PBEsol ΔSCF on r²SCAN+rVV10 geometries predicts that an N atom (bonded to H and 2 C, and to Ir of the surface) of intact adsorbed HNEt2 on adsorbate-free Ir(111) (surface coverage 0.98 nm⁻²) (remark: its lab check passed, but had no case like this) has a N 1s BE (vs. E_F, one-point calibration to experiment) of 399.70 eV.
PBEsol ΔSCF on r²SCAN+rVV10 geometries gives an N atom (bonded to H and 2 C) of intact adsorbed imidazole on hydroxylated monoclinic ZrO2(-111), with 4.5 bridging OH per nm² (coverage 0.75 per nm²) (remark: its lab check passed, but had no case like this) a N 1s binding energy (referenced to the vacuum level of the adsorbate-free surface, calibrated to one measured line) of 406.56 eV.